Simulation summary

According to PBEsol, CaMg4Zn (Pmma, orthorhombic) (wavelength: 300, thickness: 10) has a yellowness b* of 1, a chroma C* of 2, a share of sunlight that a flat surface absorbs of 20 %, a transmittance of daylight through a film 10 nm thick of 27 %, a width of the hyperbolic range of photon energy of 0.00 eV and a contrast of the reflectance between polarisations at 300 nm of 7 points.